Compound & Symmetry & Case & Theory & Calculated band gap [eV] \\
\hline
CdMgSeTe & P4mm & 4:4 superlattice & DFT (PBEsol) & 0.00 \\